When Sn_Ga with added H near the a-Al₂O₃/a-InGaZnO₄ interface (0.6 Å into the amorphous InGaZnO4 from interface 1) is calculated with r2SCAN (remark: one site in one model; includes a wider rearrangement of the stack; not checked against measurements), the binding energy (positive if bound) relative to interstitial H 4.7 Å into the amorphous InGaZnO4 (Fermi level at the VBM of amorphous InGaZnO4) is -0.23 eV, the binding energy (positive if bound) relative to interstitial H 4.7 Å into the amorphous InGaZnO4 (Fermi level at mid-gap of amorphous InGaZnO4) is -0.23 eV and the binding energy (positive if bound) relative to interstitial H 4.7 Å into the amorphous InGaZnO4 (Fermi level at the CBM of amorphous InGaZnO4) is -0.23 eV.